DFT results

We ran PBEsol (partly with r2SCAN force constants) + T-matrix and Boltzmann transport on a H dopant on a Sb site (H_Sb) in zinc blende GaSb (space group F-43m) (1×10²⁰ cm⁻³ neutral defects, hydrogen relaxed off-site into a vacancy–interstitial-like configuration) (remark: the same calculation in r2SCAN missed its lab check; from a small supercell, whose images affect the defect strongly; the host's gap nearly or wholly closes in this functional; rough, as an atom is too loosely held to be harmonic) and found that its mean rate of pure mass-difference scattering of phonons by defects at 0.5 THz is 0.062 ns⁻¹, its mean rate of pure mass-difference scattering of phonons by defects at 1 THz is 1.1 ns⁻¹, its mean rate of pure mass-difference scattering of phonons by defects at 1.5 THz is 9.4 ns⁻¹, its mean rate of pure mass-difference scattering of phonons by defects at 2 THz is 37 ns⁻¹ and its mean rate of pure mass-difference scattering of phonons by defects at 3 THz is 21 ns⁻¹. We ran r²SCAN on an O atom (bonded to 3 In and 1 Zn; 3.96 Å from the defect) at interstitial H (charge -1; as a hydroxyl; nearest metals Zn at 2.4 Å, Zn at 2.5 Å, In at 2.7 Å, In at 2.8 Å and In at 3.0 Å) in amorphous In-Zn-O with In:Zn = 2:1 (remark: not checked against measurements; a learned potential made the glass; metals trap two of the electrons, and in HSE06 such forms are almost never as stable as charge +1; includes a lasting rearrangement of the glass; without the cell's charged background, about 0.2 eV higher per unit of positive charge; with the core hole its sign may differ) and found that its O 1s binding energy shift in the initial-state approximation, relative to the O mean in the pristine film is -0.26 eV and its O 1s binding energy shift without final-state effects, relative to the same atom in the absence of the defect is 0.06 eV. When Pt on Si's site in 3C-SiC (space group F-43m) (in its lowest form at each charge) is calculated with r²SCAN (remark: the spin is unsure; not checked against measurements), the lowest eigenvalue of the elastic dipole tensor in charge state 0 (positive for lattice expansion) is 5.3 eV, the middle principal value of the elastic dipole tensor P_ij at q = 0 (positive = expands the crystal) is 11.7 eV and the highest principal component of the elastic dipole tensor, P_max (charge state 0, positive for expansion of the host) is 11.7 eV. We ran rev-vdW-DF2 on the reaction SiBrCl3* → SiCl3* + Br* on Si-terminated ZrSi2(021) (axes c < a < b) (remark: not checked against measurements) and found that its reaction energy E_rxn, non-interacting separate adsorbates is -1.82 eV. We ran PBEsol on r2SCAN geometries on vacancy-mediated Au diffusion in Ta2AlC (space group P63/mmc) (substitutional on the Al site, paired with V_Al) (remark: not checked against measurements; activation energies built on it missed their lab check) and found that its activation energy for migration within the (001) plane is 0.66 eV and its highest saddle-point energy for solute jumps, relative to the most stable solute–vacancy pair is 0.50 eV. We ran HSE06 on r2SCAN geometries on a Ga atom (bonded to 5 O at 1.86 to 2.21 Å) in amorphous In-Ga-O with In:Ga = 1:5 (quenched structure 6, no defects) (remark: such values missed their lab check; a learned potential made the glass; the sign means little, as η is near 1) and found that its C_Q(⁷¹Ga) is -21.0 MHz. We ran HISS on a substitutional Au dopant paired with a substitutional Sn dopant (Au_Si–Sn_Si) in diamond cubic Si (space group Fd-3m) (overall spin moment 1 μB when the defect charge is 0, 0 μB when it is -1) (remark: such values missed their lab check) and found that its photoluminescence linewidth at 0 K for recombination of a conduction-band electron with the defect in charge state 0 is 0.11 eV and its emission linewidth at 0 K for hole capture by the -1 charge state is 0.11 eV. When an S vacancy in the near-interface region of amorphous HfO2 on a single MoS2 layer (interface 1, 1.5 Å into the single-layer MoS2, bonded to 3 Mo) is calculated with TASK (remark: one site in one model; a nearby site is lower; a lower state of another sort isn't counted; a broken-symmetry spin state; the same calculation in HSE06 missed its lab check), the ε(0/-1) − E_VBM (monolayer MoS2) is 1.46 eV. When an Ge atom dissolved interstitially in amorphous Cu50Ta50 (inserted into the largest voids, then relaxed, average over sites) is calculated with PBEsol on r2SCAN geometries (remark: the same calculation in r2SCAN missed its lab check; a learned potential made the glass; single hops understate the barrier to diffusion), the minimum single-hop barrier is 0.86 eV. We ran r2SCAN+rVV10//rev-vdW-DF2 on the reaction Ti(N(CH3)2)3(Cp)* → Ti(N(CH3)2)3* + (Cp)* on Si-terminated C54-TiSi2(111) precovered with 13.2 H per nm² (periodic surface cell of 1.82 square nanometres) (remark: the same calculation in rev-vdW-DF2 missed its lab check on clean surfaces' barriers; the surface itself rearranges; the layer rearranges into a lower form than its reference; counts from the reactant's rearranged layer; the top may be too high, as its layer is in a higher form than the reactant's; the search may have missed a lower arrangement of the layer; may include a further rebuilding of the surface) and found that its E_TS − E_IS, with the adsorbed reactant as initial state is 1.47 eV. We ran r2SCAN+rVV10 on a lone In adatom at a square-microfaceted A step on Pd(111) (remark: this method missed its lab check on barriers; the slab's magnetism may be an artefact) and found that its E_d on the upper terrace (hop mechanism) is 0.093 eV, its migration barrier along the step bottom, by hopping is 0.314 eV, its downhill hopping barrier across the step, from the upper edge is 0.394 eV, its Ehrlich–Schwöbel barrier via hopping (saddle-point energy at the step minus that on the terrace) is 0.402 eV, its interlayer diffusion barrier by the exchange (push-out) mechanism, from the upper step edge is 0.423 eV and its ESB for descent by exchange (descent transition state relative to terrace transition state) is 0.430 eV. When the reaction P2(g) → P2* (adsorption of a growth species) on InAs(111)B-2×2 free of foreign adsorbates (1.92 nm² simulation cell) is calculated with r2SCAN+rVV10 (remark: not checked against measurements; a bond of the slab itself opens), the adsorption energy E_ads (negative if bound) is -0.73 eV.